Computed values

Formula & Symmetry & Case & Method & γ_avg [J/m²] & Mean direction-averaged surface stress (tensile positive) [N/m] \\
\hline
(111)-oriented cubic CoPt₇ surface & #225 & terminated by CoPt₃ over 4 Pt and, on the other side, terminated by 4 Pt over CoPt₃ & DFT (r2SCAN) & 1.70 & 4.6 \\